Simulation summary

- Al3Ir (P63/mmc), freestanding nanowire (growth direction [2-1-10], diameter 0.85 nm), 16 atoms per unit cell, composition Al12Ir4: RPBE on rescaled r²SCAN geometries (remark: partly reconstructed from the ideal cut) DOS at EF 0.402 states/(eV atom)